First-principles data

Crystal	Symmetry	Case	Theory	Remark	Surface formation energy [J/m^2]
Sc₂RhGa	Fm-3m	(110) surface plane	r²SCAN+rVV10	-	1.52
Ca3Cu4Sn4	Immm	(112) surface	r2SCAN	-	0.90
YIrSi	Pnma	(001) surface plane	LDA	-	2.00
CdIn₄As₄Se	Pmn2₁	(010) surface plane	r2SCAN	-	0.33
SO₂	Aea2	(120) surface plane	r²SCAN+rVV10	-	0.17
Ti₂SiAs₃	P-4m2	(001) surface plane	r2SCAN	-	0.93
Sn₄Se₄Br	I4/m	(310) surface plane	RPBE	-	0.02
CaRh2P2	I4/mmm	(102) surface	r2SCAN	-	0.93
BaRh5P2	Immm	(103) surface	r2SCAN	-	1.30
ZrTiSe4	P2/m	(001) surface	r²SCAN+D4	-	0.13
Ca3Ni2Al9	Immm	(011) surface, no spin	r²SCAN+rVV10	-	1.29
Ca₃Cu₂Al₇	R-3m	(02-21) surface plane	r2SCAN	-	1.05
Ba₃In₄O₉	R32	(01-15) surface plane	r2SCAN	-	0.95
DyCuSn	P6₃mc	(20-23) surface plane	r2SCAN	-	1.40
Hf₃Ru₃GeSb₂	P-62m	(11-21) surface plane	r2SCAN	-	1.35
Rb₃K₃Zn₄Sn₃Se₁₃	R3m	(10-14) surface plane	r²SCAN+rVV10	perhaps lowered by a distortion	0.31
Nb₂NiSi₂	C2/m	(11-2) surface plane, non-spin-polarized	r2SCAN	-	2.43
TlAs	P4/nmm	(110) surface plane	r²SCAN+rVV10	perhaps lowered by a distortion	0.33
NaBaMn₄As₄	Cmmm	(010) surface plane	r2SCAN	-	0.46
Ba₂AgTe₄	P-4m2	(111) surface plane	r2SCAN	-	0.41
MoSi2-type Ti₂Pd	I4/mmm	(110) surface plane	r2SCAN	-	2.12
Pr₂Co₂Al	Immm	(013) surface plane	r2SCAN	-	1.06
K2NiF4-type Ba2RuO4	I4/mmm	(001) surface	r2SCAN	-	0.47
larnite (Ca₂SiO₄)	-	(10-1) surface plane	r2SCAN	-	0.89
AgCuZnGeTe₄	I-4	(110) surface plane	r²SCAN+rVV10	-	0.49
Pt3Ge2	Cmcm	(111) surface	r2SCAN	-	1.18
Ni3IrGe4	Pm	(10-2) surface, no spin	r2SCAN	-	1.68
PtGa₁₅Ge₄Sb₈Te₄	Cm	(111) surface plane	r²SCAN+rVV10	-	0.76
BaZnOSe	Cmcm	(010) surface	r2SCAN	-	0.40
CePd₂As₂	I4/mmm	(103) surface plane	r2SCAN	-	0.68
InGa₂AlO₆	Pna2₁	(013) surface plane	r2SCAN	may be polar	1.48
La₅Ge₂C₂	Pnma	(001) surface plane	r²SCAN+rVV10	perhaps lowered by a distortion	1.01